DFT results

Formula & Space group & System & Theory & Remark & Result \\
\hline
HfZr3O8 & Amm2, No. 38 & neutral oxygen vacancy defect (VO) (site 1 of 6), 24-atom cell & HSE06@PBE & - & calculated largest Eg near the Fermi energy 3.756 eV; calculated gap between the highest occupied and lowest unoccupied levels 2.006 eV \\
AuAg2 (0001) surface & P-3m1, No. 164 & 21.7 Å film & DFT (PBEsol) & - & WF 4.69 eV \\
Cu3TaTeSe3 & R3m & - & DFT (PBEsol) & - & E_f -0.42 eV/atom \\
Zn4GeSi3N8 & P-4, No. 81 & zinc-site aluminum (AlZn) (site 3 of 3), 1 in 8 & mBJ & - & calculated largest Eg near the Fermi energy 3.647 eV; calculated gap between the highest occupied and lowest unoccupied levels 0.000 eV \\
Pt2GeSi & Pmn2_1, No. 31 & - & PET-OMAD-S (machine-learned potential) & - & cell volume per atom 15.5 Å³ per atom \\
Hf2ZrC3 & P2/m, No. 10 & - & r2SCAN meta-GGA & doubtful: it includes the strain energy of another functional's geometry & E_f -1.13 eV/atom \\
Hf4Zr4C3N5 & P1, No. 1 & neutral zirconium vacancy defect (VZr) (site 2 of 4), 32-atom cell & r2SCAN+D3(BJ) & - & density of electronic states g(E) within roughly 0.4 eV on either side of the Fermi level 0.196 states/eV per atom \\
YSeH & P-6m2 & (11-20) surface, 9.5 Å film & DFT (PBE) & doubtful: it includes the strain energy of another functional's geometry & surface energy per unit area 1.04 J m⁻² \\